DFT results

Task: estimate the HSE06 hybrid DFT result for lithium bismuth telluride (LiBiTe₂) (R3̄m).
Answer: formation energy from the elements -0.58 eV per atom

Task: estimate the a thermal average over PBEsol's bands (fitted to HSE06's, with spin-orbit coupling) result for the Zr-Pd-Sn compound ZrPdSn (F4̄3m).
Answer: valence-band conductivity effective mass based on HSE06 bands 0.879 m₀

Task: estimate the HSE06 hybrid DFT result for Hf2SnO6 (P42/mnm).
Answer: theoretical band gap 4.71 eV

Task: estimate the r²SCAN+rVV10 result for the (111) surface of CuAuAs2Te2 (Cc).
Answer: surface energy per unit area 0.47 J/m2